DFT results

Task: estimate the PET-MAD-S 1.6 (machine-learned potential) result for tetragonal Nb₂CN in P4/mmm.
Answer: volume 11.1 Å³ per atom